fluorinated monoclinic HfO2(-111), with 18.3 F per nm², recoil ejection of F from the surface, kick 25° from the outward normal at a random open azimuth to the F atom, which has 1 F-Hf bond to the surface and is outermost, 1.31 nm² cell at 0 K by r2SCAN molecular dynamics (remark: not checked against measurements; from the kinematics of one elastic head-on hit from behind, so not a sputtering threshold) -> binary-collision lower limit on the He ion energy needed for the threshold recoil 13.8 eV, binary-collision lower limit on the Ne ion energy needed for the threshold recoil 7.95 eV, binary-collision lower limit on the Ar ion energy needed for the threshold recoil 9.09 eV, binary-collision lower limit on the Kr ion energy needed for the threshold recoil 13.2 eV, binary-collision lower limit on the Xe ion energy needed for the threshold recoil 18.0 eV, electron beam energy at the knock-on threshold 64.7 keV
low-cristobalite SiO<sub>2</sub>(101) (single-silanol coverage: 4.9 nm⁻²), band of the O-H stretch of weakly hydrogen-bonded OH bonded to Si (the higher in wavenumber of 2 such; one mode per cell) at the reacting site before the step Hf-O-H* + AlMe3 → Hf-O-AlMe2* + CH4 (earlier: HfCl4 binds at O-H and loses Cl as HCl, then H2O replaces the grafted group's Cl with OH, releasing HCl (three times)), 1.6 nm² cell by DFT (PBEsol) (remark: not checked against measurements; rough, from few k-points) -> IR band intensity per simulation cell (sum over both field directions parallel to the surface) 340 km/mol
bare amorphous Al<sub>2</sub>O<sub>3</sub> substrate, F atom (bonded to Al of the surface) of reacted CF2 (split into CF (on Al and O) and F (on Al)), coverage 0.90 per nm² by HSE06 ΔSCF on r2SCAN+rVV10 geometries (remark: not checked against measurements; one small patch, and a learned potential made the glass; other products may be lower) -> chemical shift ΔE<sub>b</sub> of the fluorine 1s binding energy relative to fluorine bonded to carbon in CF<sub>2</sub> vapour -5.29 eV